When Pt impurity at the Σ9 (221)[1$\bar{1}$0] symmetric tilt grain boundary in body-centered cubic Mo (1 solute atom per 0.89 nm²) is calculated with RPBE (remark: the same calculation in r2SCAN missed its lab check), the lowest segregation energy, referenced to a substitutional site in bulk Mo (negative values favour segregation) is -1.59 eV.